| Formula | Symmetry | Method | Result |
|---|---|---|---|
| LiBiW₂O₈ | P2/c, monoclinic | r²SCAN shifted to the HSE06 gap | refractive index at long wavelengths 2.25; electronic permittivity 5.06; refractive index at 589 nm 2.34; birefringence at long wavelengths 0.132; birefringence at 589 nm 0.161; Abbe number 19 |
| Li₂Pb₃NpSe₆ | C2/m, monoclinic | r²SCAN+rVV10 shifted to the HSE06 gap | refractive index at long wavelengths 3.01; electronic permittivity 9.08; refractive index at 589 nm 3.41; birefringence at long wavelengths 0.173; birefringence at 589 nm 0.248; onset of direct absorption at 1 per μm 1.73 eV |